At the PBEsol+DMFT level, Ni substituting for Ge in MgLa2GeO6 (R-3) (1 in 4) shows a largest lasting moment of a d shell in the paramagnet of 0.000 μB and a largest instantaneous moment of a d shell of 1.169 μB.
At the PBEsol+DMFT level, a Nb-for-vanadium substitution (Nb_V) in monoclinic Cu2 Mg1 O8 V2 (C2/m, #12) (1 in 4) (remark: not the ground state) shows a largest lasting moment of a d shell in the paramagnet of 0.795 μB and a largest instantaneous moment of a d shell of 1.439 μB.
According to PBEsol+DMFT, the (010) surface of AgSnCrSe3 (Cmcm) (21.5 Å film) has a largest lasting moment of a d shell in the paramagnet of 3.250 μB and a largest instantaneous moment of a d shell of 3.464 μB.
At the PBEsol+DMFT level, neutral Mg on the Ga site (Mg_Ga) (14-fold site) in tetragonal Fe1 Ga2 Mg1 Ru4 (P4/mmm, #123) (32-atom cell) (remark: not the ground state) shows a largest lasting moment of a d shell in the paramagnet of 2.322 μB and a largest instantaneous moment of a d shell of 2.630 μB.
At the PBEsol+DMFT level, tetragonal Ni9 Si2 Zn1 (P4/mmm, #123) shows a largest lasting moment of a d shell in the paramagnet of 0.201 μB and a largest instantaneous moment of a d shell of 1.006 μB.
At the PBEsol+DMFT level, W2RuIr (C2/m) shows a largest lasting moment of a d shell in the paramagnet of 0.104 μB, a largest instantaneous moment of a d shell of 1.524 μB and a mass enhancement of the quasiparticles of 1.040.
At the PBEsol+DMFT level, Al substituting for Ru in Sr2TiRuO6 (Fm-3m) (1 in 4) shows a largest lasting moment of a d shell in the paramagnet of 1.761 μB and a largest instantaneous moment of a d shell of 2.168 μB.
At the PBEsol+DMFT level, neutral Ti on the Co site (Ti_Co) in cubic Co1 Cr1 Ti2 (Fm-3m, #225) (32-atom cell) shows a largest lasting moment of a d shell in the paramagnet of 0.520 μB and a largest instantaneous moment of a d shell of 2.002 μB.